Simulation summary

At the r2SCAN+rVV10 level, a freestanding (100)-oriented film of SnO2 in the α-PbO2 structure (Pbcn, 3 cation layers thick) (indices based on a 4.7 × 5.7 × 5.2 Å unit cell, bare surfaces) (remark: not checked against measurements) shows a surface stress along the 5.23 Å cell edge (tensile positive) of -2.67 N/m, a transverse surface stress (90° to the 5.23 Å cell axis, tensile > 0) of -1.20 N/m and a magnitude of the surface shear stress along the 5.23 Å cell edge of 0.00 N/m.